Simulation summary

zinc-blende boron nitride, Gd on the B site (Gd_B) by r2SCAN -> distance between Gd and its nearest neighbor N in the +1 charge state 1.97 angstrom, magnitude of the Gd displacement from its lattice site for defect charge +1 0.13 angstrom